Compound  Space group  Functional  Superconducting temperature by anisotropic Eliashberg theory in r2SCAN [K]
In3S4  P3m1  anisotropic Eliashberg theory in r2SCAN  0.5
Zr6TiN6H2  R-3m  anisotropic Eliashberg theory in r2SCAN  10.3